First-principles data

Calculations on bis(ethylcyclopentadienyl)ruthenium adsorbed on a full inhibitor layer of acetylacetone (enol) (bound by Hacac → C5H7O2* + ½ H2; 2.7 per nm²) on bare (110) face of tungsten (1.48 nm² surface unit cell) with r²SCAN+rVV10 yield a nearest molecule-to-inhibitor H-H distance of 2.04 Å, a precursor Ru height above the top non-hydrogen atom of the undisturbed layer of 3.1 Å and a total Bader charge of the adsorbed molecule of 0.01 e.
Calculations on pentakis(dimethylamido)tantalum adsorbed on a full inhibitor layer of acetylacetone (enol) (bound by Hacac → C5H7O2* + ½ H2; 2.5 per nm²) on bare (0001) face of ruthenium (1.57 nm² surface unit cell) with r²SCAN+rVV10 yield a nearest molecule-to-inhibitor H-H distance of 2.07 Å, a precursor Ta height above the top non-hydrogen atom of the undisturbed layer of 0.6 Å and a total Bader charge of the adsorbed molecule of 0.02 e.
With r²SCAN+rVV10, we obtain for (1-ethyl-1,4-cyclohexadiene)(ethylbenzene)ruthenium adsorbed on a full inhibitor layer of bis(dimethylamino)dimethylsilane (bound by SiMe2(NMe2)2 + H* → SiC4H12N* + C2H7N; 0.7 per nm²) on methylated a-SiO2 (SiOCH model) with 2.8 Si-CH3 and 1.4 OH per nm² (1.45 nm² surface unit cell) (remark: one patch of a glass that a learned potential made; the slab may have a lower form) a nearest molecule-to-inhibitor H-H distance of 2.22 Å, a precursor Ru height above the top non-hydrogen atom of the undisturbed layer of 0.5 Å and a total Bader charge of the adsorbed molecule of 0.02 e.
With r²SCAN+rVV10, we obtain for tetrakis(dimethylamido)hafnium adsorbed on a full inhibitor layer of ethanol (bound by EtOH → C2H5O* + ½ H2; 6.7 per nm²) on TiN(100) (clean surface) (1.78 nm² surface unit cell) a nearest molecule-to-inhibitor H-H distance of 2.11 Å, a precursor Hf height above the top non-hydrogen atom of the undisturbed layer of 4.2 Å and a total Bader charge of the adsorbed molecule of 0.01 e.
With r²SCAN+rVV10, we obtain for bis(ethylcyclopentadienyl)ruthenium adsorbed on a full inhibitor layer of 1-octanethiol (bound by OctSH → C8H17S* + ½ H2; 6.1 per nm²) on bare Cu(111) (1.48 nm² cell) a nearest molecule-to-inhibitor H-H distance of 2.24 Å, a precursor Ru height above the top non-hydrogen atom of the undisturbed layer of 4.0 Å and a total Bader charge of the adsorbed molecule of 0.00 e.